Computed values

When the Zr-vacancy pair (Zr_{Hf}–V_{O}) in polar orthorhombic hafnia (#29) (q = +1, S = 1/2, 3-fold coordinated O site with a mean Hf–O distance of 2.10 Å, approximate C1 symmetry) is calculated with PBEsol on HSE06 geometries (remark: the electron may be partly the host's own), the total net spin on hafnium atoms is 0.36 electrons, the total net spin on oxygen atoms is 0.37 electrons and the total net spin on zirconium atoms is 0.26 electrons.